Si(111) whose top-layer Si atoms each carry one H, etch step Cl2(g) → Cl (on a further Si) + Cl (on its neighbour Si), with the surface's Si-Si and Si-Si and Si-H parted (the first reaction of Cl2 near the Si-Si back bond of (*Si)3SiH), surface area of 1.15 nm² per cell
functional: transition-state theory on rev-vdW-DF2//r2SCAN+rVV10
remark: r2SCAN+rVV10 missed its lab check on barriers; another bond may react more easily
log10 of the rate of crossing the barrier in s⁻¹ (from the gas at 1 Torr, per free site, 25 °C): -2.2
log10 of the rate of crossing the barrier in s⁻¹ (from the gas at 1 Torr, per free site, 250 °C): -0.2
log10 of the rate of crossing the barrier in s⁻¹ (from the gas at 1 Torr, per free site, 600 °C): 1.0
log10 of the rate constant of crossing the barrier in s⁻¹ (from the adsorbed state, 25 °C): 4.1
log10 of the rate constant of crossing the barrier in s⁻¹ (from the adsorbed state, 250 °C): 7.5
log10 of the rate constant of crossing the barrier in s⁻¹ (from the adsorbed state, 600 °C): 9.3

zinc- and hafnium-codoped wurtzite AlN, with 16.7% and 16.7% of cation sites occupied, respectively, (0001) growth plane, +2% biaxial strain, disorder represented by a single quasi-random Al32Zn8Hf8N48 supercell
functional: r2SCAN+rVV10
mean Bader charge of Al: 2.49 e
mean Bader charge of Zn: 1.09 e
mean Bader charge of Hf: 2.35 e
mean Bader charge of N: -2.24 e

gas-phase reaction Ir(allyl)(cod) → Ir(cod) + allyl, cod: 1,5-cyclooctadiene
functional: ωB97M(2)//PBE0-D3(BJ)
remark: not checked against measurements
bond dissociation enthalpy at 298 K: 408.0 kJ/mol

amorphous oxide with a metal composition of In:Ga:Zn = 1:1:2, O atom (neighbours Ga at 1.84 Å (which has 5 O), Zn at 1.96 Å (4 O), In at 2.09 Å (6 O)), quenched structure 1, no defects
functional: HSE06 ΔSCF on r2SCAN geometries
remark: not checked against measurements; a learned potential made the glass
core-level O 1s binding-energy shift (relative to its element's mean in the defect-free film): -0.27 eV

RhSi in P213, Rh-Si divacancy
functional: RPBE
remark: the same calculation in r2SCAN missed its lab check on diffusion in compounds; a lower path may exist
migration barrier: 1.18 eV
activation energy of diffusion, formation plus migration (stoichiometric crystal at 300 °C): 3.06 eV
migration barrier counted from the lowest metastable state on its path: 1.16 eV

magnesium on the boron site in freestanding monolayer h-BN
functional: HSE06
remark: the conduction band edge is a weakly bound state; such values missed their lab check
transition level below conduction band (0/-1): 3.75 eV

Mo(NH2)Br4 adsorbed on Mo/N-terminated β-Mo2N(001)
functional: optB88-vdW//rev-vdW-DF2
remark: the same calculation in rev-vdW-DF2 missed its lab check
formation energy (against Mo(s), HBr(g), NH3(g) and H2(g)): -7.95 eV

P42/nmc tetragonal Hf0.5Zr0.5O2, Al on 6.25% of cation sites, compensating O vacancies on 1.56% of O sites, on a (001) polar-phase template at -3% epitaxial strain, in its own energetically favored orientation, one Hf15Zr15Al2O63 quasirandom configuration
functional: r2SCAN+rVV10
remark: the tetragonal cell is distorted, and is tetragonal only on average
volume per cation site: 32.48 Å³
mean in-plane stress (positive if tensile): -8.9 GPa

(100)-cut slab of alpha-PbO2-type TiO2 (Pbcn) with 4 cationic layers and vacuum on both sides, Miller indices referred to a 4.5 × 5.5 × 4.9 Å cell, clean surface
functional: PBEsol on r2SCAN+rVV10 geometries
remark: not checked against measurements; these methods wrongly put other TiO2 phases below rutile
energy relative to the bulk rutile (P42/mnm) phase: 517.0 meV per cation
energy of the crystal that it was cut from relative to the bulk rutile (P42/mnm) phase: -23.0 meV per cation

Si0.5Ge0.5(100), with OH on each dimer's Si and H on its Ge, on alternate sides of the row, C atom (in C5H8O2; bonded to O and 2 C) of reacted acetylacetone (enol) (inserted into a surface Ge-Si bond), coverage 0.82 per nm²
functional: r2SCAN on r2SCAN+rVV10 geometries
remark: one random arrangement of the alloy; other products may be lower
Bader charge of C (ground state): 0.47 e

α-cristobalite SiO2(101) with 4.9 single silanols per nm², etch step (*O)3Si(CH3) + HF(g) + H2O(g) → (*O)2SiF(CH3) + *OH + H2O(g) (HF breaking the Si-O back bond, with H2O as the proton's relay), 1.63 nm² cell
functional: rev-vdW-DF2//r2SCAN+rVV10
remark: not checked against measurements; a better way to the gas may need less
desorption energy of the gaseous product: 0.38 eV

amorphous In-Ga-Zn oxide (In:Ga:Zn = 1:3:2), In atom (with a share of the trapped electrons; neighbours O at 2.14, 2.20 and 2.23 Å; nearest metal Ga at 2.60 Å; 2.33 Å from the defect) at an O vacancy holding one H (charge -1; as H on metal; the missing O was bonded to 1 In, 1 Ga and 1 Zn; nearest metals Zn at 1.8 Å, In at 2.3 Å, Ga at 2.8 Å, Zn at 3.2 Å and Ga at 3.5 Å)
functional: r²SCAN
remark: such values missed their lab check, which had only other elements; a learned potential made the glass; metals trap two of the electrons, and in HSE06 such forms are almost never as stable as charge +1; includes a lasting rearrangement of the glass
quadrupole coupling C_Q of ¹¹⁵In: -472 MHz
field-gradient asymmetry η: 0.03